* Mg-Ir compound Mg2Ir (I4/mmm): r2SCAN Ir quadrupolar coupling constant C_Q (absolute value) 164 MHz, max. NQR freq. (Ir) 81.9 MHz